First-principles data

Q: What does r²SCAN+rVV10 give for Cu$_{2}$MnSe$_{4}$Si (No. 121)?
A: The calculated density is 5.11 g cm⁻³ and the cohesive energy is 3.92 eV atom⁻¹.

Q: What does r²SCAN+rVV10 give for Ba$_{2}$F$_{12}$Rb$_{2}$V$_{3}$ (No. 148)?
A: The calculated density is 4.76 g cm⁻³, the energy relative to competing phases is 78 meV atom⁻¹ and the cohesive energy is 5.06 eV atom⁻¹.

Task: estimate the optB86b-vdW result for HSi2O3Cl (R3).
Answer: total magnetic moment per atom 0.00 Bohr magnetons per atom

Task: estimate the r²SCAN+rVV10 result for HgTe$_{4}$Tl$_{2}$ (No. 122) (nonmagnetic calculation).
Answer: ΔE$_{f}$ -0.08 eV atom⁻¹

Task: estimate the DFT-r2SCAN result for Co$_{8}$LuMn$_{2}$Y (No. 191).
Answer: maximum magnetic moment on an individual atom 3.27 μB, magnetization 1.32 T, absolute spin polarisation at the Fermi level 60 % and ferromagnetic stabilization energy relative to the lowest competing magnetic order 100 meV per magnetic atom

Task: estimate the DFT-HSE06 result for BiIn$_{2}$KO$_{6}$ (No. 12).
Answer: calculated lowest direct bandgap 3.22 eV

Q: What does DFT-PBE give for AlAsO$_{4}$ (No. 109)?
A: The calculated lowest direct bandgap is 0.72 eV.

Task: estimate the DFT-r2SCAN result for Ge$_{3}$Mn$_{5}$N$_{8}$ (No. 81).
Answer: V/N 11.6 Å³/atom

Q: What does DFT-r2SCAN give for V3AsN (Cmcm) (no spin)?
A: The calculated density is 6.79 g cm⁻³, the cohesive energy is 5.19 eV atom⁻¹ and the DOS at E$_{F}$ is 0.79 per eV per atom.

Q: What does DFT-r2SCAN give for AsFeZr (No. 62)?
A: The maximum magnetic moment on an individual atom is 2.61 μB, the magnetization is 0.00 T, the absolute spin polarisation at the Fermi level is 0.0 % and the ferromagnetic stabilization energy relative to the lowest competing magnetic order is -29 meV per magnetic atom.

Q: What does r²SCAN+rVV10 give for AgCl$_{8}$Ga$_{2}$ (No. 12)?
A: The calculated density is 3.02 g cm⁻³, the energy relative to competing phases is -1 meV atom⁻¹ and the cohesive energy is 2.95 eV atom⁻¹.

Q: What does DFT-PBE give for Sc4AlSn (P-6m2)?
A: The V/N is 22.1 Å³/atom.